Calculated properties

compound & space group & system & functional & remark & result \\
\hline
In5AlN6 & P3m1 & neutral Al-on-In antisite (site 5 of 5), 36-atom cell & PBEsol & - & mean outward shift of the defect site's first shell of neighbours -0.207 Å; largest shift of a host atom 0.226 Å \\
ordered SnSe0.75S1.25 & Cm, monoclinic & two-dimensional crystal, 2-layer-thick film & PBE+D3(BJ) & doubtful & electron affinity 5.35 eV \\
tungsten molybdenum nitride WMoN & Imma, orthorhombic & (1 1 0) slab, 4.5 Å thick film & r2SCAN & - & density of states within about 0.2 eV of the Fermi level 0.851 states/eV per atom \\
RbPb2PBr2 & P-6m2 & S substituting for P, 1 in 4 & r2SCAN & doubtful & net spin moment of the cell 0.225 μB; largest spin moment on one atom 0.011 μB \\